Compound	Case	Theory	Remark	Net W growth per cycle (100 °C) [atoms/nm²]	Net W growth per cycle (200 °C) [atoms/nm²]	Net W growth per cycle (300 °C) [atoms/nm²]	Net W growth per cycle (400 °C) [atoms/nm²]
thermal ALD of W on W(110) using WO2Cl2 and (CH3)2NNH2	doses: 10 Pa for 2 s then 100 Pa for 10 s, with 5 s purges	a mean-field microkinetic model on RPBE//rev-vdW-DF2 (worse than guessing on published processes)	this model missed its lab check; saturation is unsure, as dense layers rebuild the surface; no growth of W; that may be false, as this functional puts deposition too far uphill	0.00	0.00	0.00	0.00